formula	symmetry	method	remark	density ρ [g/cm3]	observed
orthorhombic PrNiO3	-	r²SCAN+U	-	7.31	-
Zr6WTe2	#189	r²SCAN	-	8.24	-
LaNi2SnSb	P4/nmm	r²SCAN	-	8.21	-
SnSe2	#72	r²SCAN+rVV10	elastically unstable	4.70	SnSe2 (trigonal, P-3m1): density 6.01 g/cm³
CuNiCr4Se8	#216	r²SCAN	-	5.74	-
Ba(NH2)2	#141	r²SCAN	-	2.78	Ba(NH2)2 (Cc): density 3.38 g/cm³ (pycnometry)
CoMoF6	#148	r²SCAN+U	-	4.19	-
CaC18	#189	r²SCAN+rVV10	-	2.41	-
BiTa7O19	#182	r²SCAN	elastically unstable	8.72	-
CrNbF6	#139	r²SCAN+U	-	3.12	-
GeTe	Cmcm	r²SCAN+rVV10	elastically unstable	6.02	GeTe (R3m): density 6.2 g/cm³
Bi3MnS6	P21/m	r²SCAN	-	5.87	-